rev-vdW-DF2 run on transition state for diffusion of F into the Si-terminated C54-TiSi2(111) surface, axes a < b < c, 1.5 F atoms/nm², between its most stable site on the surface and that up to 2.15 Å deep (remark: the clean surface is partly reconstructed) finished: height of F relative to the top atomic plane of the clean surface = -1.66 Å, r(F–nearest Ti) = 1.97 Å, r(F–nearest Si) = 2.01 Å, net Bader charge of F = -0.90 e
rev-vdW-DF2 run on CsCl-type RuSi(110) slab with one F-for-Ru substitution 2.2 Å below its Ru/Si-terminated surface, F relaxes off the site (remark: metastable, as the impurity lies over 1 eV lower away from the site) finished: height of F relative to the top atomic plane of the clean surface = -1.70 Å, shift of F from its lattice site = 0.86 Å, r(F–nearest Si) = 1.84 Å, net Bader charge of F = -0.90 e, largest atomic displacement in the host lattice = 0.31 Å
rev-vdW-DF2 run on subsurface interstitial F under the stepped Mo(321) surface, 1.8 F atoms/nm², most stable site up to 2.15 Å deep (remark: a host atom moved far off its site) finished: height of F relative to the top atomic plane of the clean surface = -2.36 Å, r(F–nearest Mo) = 2.14 Å, net Bader charge of F = -0.80 e
rev-vdW-DF2 run on single F-for-Co substitution 0.2 Å under the mixed Al–Co termination of CoAl(110), F relaxes off the site (remark: run without spin, though it may be magnetic) finished: height of F relative to the top atomic plane of the clean surface = 1.18 Å, shift of F from its lattice site = 2.23 Å, r(F–nearest Al) = 1.77 Å, r(F–nearest Co) = 2.08 Å, net Bader charge of F = -0.84 e, largest atomic displacement in the host lattice = 0.13 Å
rev-vdW-DF2 run on single F-for-Si substitution 0.6 Å under the mixed Co–Si termination of CoSi(100), F relaxes off the site (remark: metastable, as the impurity lies lower away from the site) finished: height of F relative to the top atomic plane of the clean surface = 0.72 Å, shift of F from its lattice site = 1.75 Å, r(F–nearest Co) = 1.92 Å, net Bader charge of F = -0.69 e, largest atomic displacement in the host lattice = 0.11 Å
rev-vdW-DF2 run on subsurface F_i in Cu(111), the most weakly bound atom of an adsorbed layer of 9.9 F atoms/nm² (5 per cell), with the others left on the surface, most stable site 2.15 to 4.3 Å deep (remark: a host atom moved far off its site; metastable, as a structure with a displaced host atom lies lower) finished: height of F relative to the top atomic plane of the clean surface = -2.39 Å, r(F–nearest Cu) = 2.00 Å, distance between F and its nearest F neighbour in the adsorbed layer = 4.23 Å, net Bader charge of F = -0.74 e
rev-vdW-DF2 run on transition state for diffusion of F into the Al-terminated γ-TiAl(110) surface, indices of the four-atom cell, 1.5 F atoms/nm², between its most stable site up to 2.15 Å deep and that 2.15 to 5 Å deep finished: height of F relative to the top atomic plane of the clean surface = -3.52 Å, r(F–nearest Al) = 1.80 Å, r(F–nearest Ti) = 2.03 Å, net Bader charge of F = -1.00 e
rev-vdW-DF2 run on single fluorine solute atom on a substitutional site 3.8 Å below the (100) surface of iridium (remark: the real surface reconstructs, unlike this one) finished: height of F relative to the top atomic plane of the clean surface = -3.36 Å, shift of F from its lattice site = 0.46 Å, r(F–nearest Ir) = 2.38 Å, net Bader charge of F = -0.64 e, largest atomic displacement in the host lattice = 0.05 Å
rev-vdW-DF2 run on NiSi₂(111) slab with one F atom substituted at the Ni site 3.8 Å below its Si-terminated surface, F relaxes off the site finished: height of F relative to the top atomic plane of the clean surface = -2.73 Å, shift of F from its lattice site = 1.24 Å, r(F–nearest Si) = 1.79 Å, net Bader charge of F = -0.97 e, largest atomic displacement in the host lattice = 0.52 Å
rev-vdW-DF2 run on ferromagnetic Co(0001) slab with one F-for-Co substitution 1.9 Å below the surface finished: height of F relative to the top atomic plane of the clean surface = -1.38 Å, shift of F from its lattice site = 0.56 Å, r(F–nearest Co) = 2.08 Å, net Bader charge of F = -0.71 e, change in the slab's magnetic moment = -0.5 μB, largest atomic displacement in the host lattice = 0.10 Å
rev-vdW-DF2 run on substitutional F on the Ni site 3.8 Å below the Ni-terminated δ-Ni₂Si(100) surface, axes b < a < c, F relaxes off the site finished: height of F relative to the top atomic plane of the clean surface = -3.12 Å, shift of F from its lattice site = 0.88 Å, r(F–nearest Si) = 1.75 Å, net Bader charge of F = -0.90 e, largest atomic displacement in the host lattice = 0.30 Å
rev-vdW-DF2 run on subsurface F_i in W(110), the most weakly bound atom of an adsorbed layer of 5.3 F atoms/nm² (3 per cell), with the others left on the surface, most stable site 2.15 to 4.3 Å deep finished: height of F relative to the top atomic plane of the clean surface = -3.64 Å, r(F–nearest W) = 2.04 Å, distance between F and its nearest F neighbour in the adsorbed layer = 5.70 Å, net Bader charge of F = -0.83 e
rev-vdW-DF2 run on single F-for-Ni substitution 4.2 Å under the mixed Al–Ni termination of NiAl(110) finished: height of F relative to the top atomic plane of the clean surface = -4.44 Å, shift of F from its lattice site = 0.66 Å, r(F–nearest Al) = 1.97 Å, net Bader charge of F = -1.03 e, largest atomic displacement in the host lattice = 0.24 Å
rev-vdW-DF2 run on F in place of one Sc atom 2.6 Å below the Al/Sc-terminated Al3Sc(111) surface, F relaxes off the site finished: height of F relative to the top atomic plane of the clean surface = -1.88 Å, shift of F from its lattice site = 1.60 Å, r(F–nearest Al) = 1.97 Å, net Bader charge of F = -1.07 e, largest atomic displacement in the host lattice = 0.18 Å
rev-vdW-DF2 run on substitutional F on one Si site 6.1 Å below the Si-terminated CoSi₂(111) surface finished: height of F relative to the top atomic plane of the clean surface = -5.97 Å, shift of F from its lattice site = 0.14 Å, r(F–nearest Co) = 2.16 Å, net Bader charge of F = -0.71 e, largest atomic displacement in the host lattice = 0.08 Å
rev-vdW-DF2 run on subsurface F_i in WSi₂(112) (tetragonal, Si termination), 1.2 F atoms/nm², most stable site 2.15 to 4.3 Å deep (remark: metastable, as a structure with a displaced host atom lies lower) finished: height of F relative to the top atomic plane of the clean surface = -5.06 Å, r(F–nearest Si) = 1.82 Å, r(F–nearest W) = 2.16 Å, net Bader charge of F = -0.92 e
rev-vdW-DF2 run on transition state for F diffusion into Al(111), 2.0 F atoms/nm², between its most stable site up to 2.15 Å deep and that 2.15 to 4.3 Å deep finished: height of F relative to the top atomic plane of the clean surface = -2.47 Å, r(F–nearest Al) = 1.85 Å, net Bader charge of F = -1.10 e
rev-vdW-DF2 run on F in place of one Si atom in the top plane of the Si-terminated hexagonal MoSi2(10-11) surface, F relaxes off the site (remark: metastable, as the impurity lies lower away from the site) finished: height of F relative to the top atomic plane of the clean surface = 0.51 Å, shift of F from its lattice site = 1.57 Å, r(F–nearest Mo) = 1.96 Å, net Bader charge of F = -0.67 e, largest atomic displacement in the host lattice = 0.14 Å
rev-vdW-DF2 run on Si-terminated TaSi₂(101̄2) slab with one F atom substituted for Si in its uppermost atomic plane, F relaxes off the site finished: height of F relative to the top atomic plane of the clean surface = 0.40 Å, shift of F from its lattice site = 1.60 Å, r(F–nearest Ta) = 2.13 Å, net Bader charge of F = -0.73 e, largest atomic displacement in the host lattice = 0.13 Å
rev-vdW-DF2 run on single F-for-Ir substitution 2.3 Å under the mixed Al–Ir termination of IrAl(110), F relaxes off the site finished: height of F relative to the top atomic plane of the clean surface = -1.89 Å, shift of F from its lattice site = 0.83 Å, r(F–nearest Al) = 2.04 Å, net Bader charge of F = -0.95 e, largest atomic displacement in the host lattice = 0.19 Å
rev-vdW-DF2 run on substitutional F on one Si site 1.5 Å below the Si-terminated IrSi(011) surface, axes b < a < c (remark: metastable, as a structure with a displaced host atom lies over 1 eV lower) finished: height of F relative to the top atomic plane of the clean surface = -1.20 Å, shift of F from its lattice site = 0.49 Å, r(F–nearest Ir) = 2.15 Å, r(F–nearest Si) = 2.63 Å, net Bader charge of F = -0.66 e, largest atomic displacement in the host lattice = 0.21 Å
rev-vdW-DF2 run on substitutional F on one Si site 5.1 Å below the Si-terminated PtSi(011) surface, axes b < a < c finished: height of F relative to the top atomic plane of the clean surface = -5.13 Å, shift of F from its lattice site = 0.58 Å, r(F–nearest Pt) = 2.36 Å, net Bader charge of F = -0.69 e, largest atomic displacement in the host lattice = 0.40 Å
rev-vdW-DF2 run on F in place of one Rh atom 2.3 Å below the Al/Rh-terminated RhAl(110) surface, F relaxes off the site (remark: metastable, as the impurity lies over 1 eV lower away from the site) finished: height of F relative to the top atomic plane of the clean surface = -1.86 Å, shift of F from its lattice site = 0.82 Å, r(F–nearest Al) = 1.99 Å, net Bader charge of F = -0.97 e, largest atomic displacement in the host lattice = 0.19 Å
rev-vdW-DF2 run on F in place of one N atom 2.1 Å below the TiN(100) surface (remark: magnetic, but relaxed without spin) finished: height of F relative to the top atomic plane of the clean surface = -2.27 Å, shift of F from its lattice site = 0.13 Å, r(F–nearest Ti) = 2.20 Å, net Bader charge of F = -0.89 e, largest atomic displacement in the host lattice = 0.43 Å
rev-vdW-DF2 run on F in place of one Si atom 0.7 Å below the Si/Ti-terminated TiSi(210) surface, axes b < c < a, F relaxes off the site finished: height of F relative to the top atomic plane of the clean surface = 0.33 Å, shift of F from its lattice site = 1.39 Å, r(F–nearest Ti) = 2.00 Å, net Bader charge of F = -0.77 e, largest atomic displacement in the host lattice = 0.12 Å
rev-vdW-DF2 run on subsurface F interstitial at the Al-terminated θ-CuAl₂(001) surface, the most weakly bound atom of an adsorbed layer of 5.5 F atoms/nm² (4 per cell), with the others left on the surface, most stable site 2.15 to 5 Å deep finished: height of F relative to the top atomic plane of the clean surface = -4.40 Å, r(F–nearest Al) = 1.82 Å, distance between F and its nearest F neighbour in the adsorbed layer = 6.94 Å, net Bader charge of F = -1.05 e
rev-vdW-DF2 run on F in place of one Rh atom 3.7 Å below the Rh(100) surface finished: height of F relative to the top atomic plane of the clean surface = -3.38 Å, shift of F from its lattice site = 0.45 Å, r(F–nearest Rh) = 2.35 Å, net Bader charge of F = -0.66 e, largest atomic displacement in the host lattice = 0.05 Å